r2SCAN meta-GGA gives cubic Nb₆RhSb [Pm-3, #200] a plasma frequency of 2.76 eV, a rms Fermi velocity of 2.04 ×10⁵ m/s, a resistivity times mean free path of 14.7 ×10⁻¹⁶ Ω m² and a spin polarisation of current of -17 %.
r2SCAN+rVV10 gives hexagonal OPS₃Tl₃ [P6₃, #173] a mean electron effective mass of 0.40 electron masses.
r2SCAN meta-GGA predicts that Ti2V4C3P3 [C2/c] has a states at the Fermi level of 0.32 per eV per atom.
r2SCAN meta-GGA predicts that hexagonal ScZn₃ [P6₃/mmc, #194] has a resistivity times mean free path along worst axis of 14.6 ×10⁻¹⁶ Ω m².
As measured, LiNbO3 (R3c) has a bulk modulus of 112 GPa. r2SCAN meta-GGA predicts that ilmenite-type lithium niobate [R-3, #148] has a gap slope with pressure of -4.3 meV/GPa, a theoretical gap slope with log volume of 0.35 eV, a theoretical least direct gap slope with log volume of 0.40 eV and a hydrostatic bulk modulus of 83.3 GPa.
r2SCAN+U+rVV10 shifted to the HSE06 gap predicts that triclinic Br₈CrCsPb₂ [P-1, #2] has a refractive index at long wavelengths of 2.08, an electronic permittivity of 4.32, a refractive index at 589 nm of 2.17, a birefringence at long wavelengths of 0.082, a birefringence at 589 nm of 0.099 and a Abbe number of 14.
r2SCAN meta-GGA predicts that Nb2GaAl [P21/m] has a mean Bader basin volume (Nb) of 17.3 Å³, a mean Bader basin volume (Ga) of 19.7 Å³ and a mean Bader basin volume (Al) of 12.2 Å³.
r2SCAN+U predicts that orthorhombic CoLaO₄Sr [Cmcm, #63] has a quadrupole coupling size (La) of 39.5 MHz, a highest NQR line (La) of 8.41 MHz, a field gradient Vzz (Co) of -0.93 ×10²¹ V/m², a field gradient's asymmetry (Co) of 0.18, a quadrupole coupling size (Co) of 9.43 MHz and a highest NQR line (Co) of 2.01 MHz.